[r2SCAN+rVV10] BeZnAsI (P2₁/m, no. 11): formation enthalpy = -0.34 eV per atom
[r2SCAN meta-GGA] Li3Cd2NbO6 (Fddd): shear modulus μ = 46 GPa, modulus of elasticity = 120 GPa